We ran CCSD(T)//ωB97X-D3(BJ) on gaseous InH(NEt2) (name: (diethylamido)hydridoindium) (remark: not checked against measurements) and found that its vertical IP is 7.32 eV, its AIE is 6.02 eV, its vertical EA is 1.13 eV, its EA_ad is 1.71 eV and its vertical detachment energy of the anion is 2.00 eV.
We ran r2SCAN meta-GGA on F trapped at a vacancy of Ti in TiSi2 in Cmcm (F next to 1 Si, host Si displaced off the lattice sites) and found that its F LVM energy (lowest of 3 modes, fixed host) is 33 meV, its F LVM energy (middle of 3 modes, fixed host) is 37 meV and its ħω_max of the three F modes (fixed host) is 56 meV.